Simulation summary

r²SCAN on HSE06 geometries run on 4H-CSi, F-on-C substitution complexed with a Si-on-C antisite defect (FC–SiC), 4H polytype, charge 0, spin 1/2, on the quasi-cubic site of C and the quasi-cubic site of C, about C1 symmetry, nucleus: Si with 2 C at 1.88 to 1.91 Å and 2 Si at 2.21 to 2.45 Å, 3.21 Å from the atom with the most spin (remark: the isotropic part lacks core polarization) finished: ²⁹Si Fermi contact term = -65.6 MHz, ²⁹Si anisotropic hyperfine parameter b (with A∥ = a + 2b) = -4.33 MHz
DD-PBE0 on HSE06 geometries run on diamond cubic Si (Fd-3m), Bi on Si's site next to Pt on Si's site, charge 0, spin 1/2, about Cs symmetry, nucleus: Si with 3 Si at 2.32 to 2.35 Å and 1 Pt at 2.33 Å, 2.33 Å from the atom with the most spin (remark: the ground state is unsure; rough, as it's sensitive to the k-mesh; the isotropic part lacks core polarization) finished: ²⁹Si Fermi contact term = -1.88 MHz, ²⁹Si anisotropic hyperfine parameter b (with A∥ = a + 2b) = -7.35 MHz